r2SCAN+D3(BJ)-ATM run on Au2Al (Cmmm) finished: density of states within about 0.2 eV of the Fermi level = 0.201 states/eV per atom
PBEsol run on BaPO₃ (Fm-3m, No. 225) finished: lowest optical phonon at the zone centre (negative if imaginary) = -444.6 cm⁻¹
HSE06 run on Hf3TiPb2 (Fmm2) finished: calculated band gap = 0.0 eV
PBEsol run on PdCoSi (F-43m, No. 216) (remark: without LO-TO splitting) finished: highest zone-center phonon frequency = 378 cm⁻¹
PBEsol run on CoK₂F₂Br₂ (C2/m, No. 12) finished: largest spin moment on one atom = 2.432 μB
r2SCAN run on Pd3In (Pm-3m), +1% uniaxial strain along [001] (remark: without LO-TO splitting) finished: highest zone-center phonon frequency = 196 cm⁻¹
r2SCAN run on BaSrMo2O8 (Pm), +0.8% biaxial strain in the (100) plane finished: lowest optical phonon at the zone centre (negative if imaginary) = 44.61 cm⁻¹
r2SCAN run on AuBa₂ (Fm-3m, No. 225) finished: formation energy = -0.5 eV per atom
PBEsol run on Fr2MoOI5 (I4mm), -1.5% uniaxial strain along [110] (remark: not the ground state) finished: volume = 41 Å³ per atom
PET-MAD-S 1.6 (machine-learned potential) run on V₂TiSi₂C₅ (P3m1, No. 156) finished: bulk modulus = 199 GPa
LDA run on Ba3NF3 (Pm-3m) finished: calculated smallest direct gap = 0.629 eV
MACE-MPA-0 (machine-learned potential) run on Hf₃Si₂ (P4/mbm, No. 127), (110) in-plane biaxial strain of -3%, no out-of-plane cell relaxation finished: lowest optical phonon at the zone centre (negative if imaginary) = 94.45 cm⁻¹